DFT results

We ran r2SCAN+U on MgMn4O8 (Cm) and found that its total magnetic moment per atom is 1.08 μB per atom.

We ran r2SCAN meta-GGA on LuRe2B2C (I4/mmm) and found that its total magnetic moment per atom is 0.00 μB per atom.